a-HfO2 surface with an areal OH density of 6.7 × 10¹⁴ cm⁻², reaction O-TiCl3* + H2O → O-TiCl2(OH)* + HCl (co-reactant's ligand exchange; following O-H* + TiCl4 → O-TiCl3* + HCl; the grafted Ti is bonded to one O and one OH of the surface), computational cell spanning 1.19 nm^2 by r²SCAN+rVV10 (remark: not checked against measurements; one patch of a glass that a learned potential made) -> adsorption energy before reaction (negative if bound) -0.69 eV, reaction energy (from the separated reactants to the separated products) -0.04 eV, reaction energy (from the separated reactants to the adsorbed products, before desorption) -0.58 eV, desorption energy of the gaseous product 0.54 eV
Ge(111) with a monolayer of H (one on each outermost Ge atom), etch step (*Ge)SiHCl2 + H2O(g) → *GeH + SiHCl2(OH)(g) (H2O breaking the last Si-Ge back bond), lateral cell size: 1.25 nm² by rev-vdW-DF2//r²SCAN+rVV10 (remark: not checked against measurements) -> adsorption energy before reaction (negative if bound) -0.19 eV, reaction energy (from the separated reactants to the separated products) -0.46 eV, reaction energy (from the separated reactants to the adsorbed products, before desorption) -0.69 eV, desorption energy of the gaseous product 0.23 eV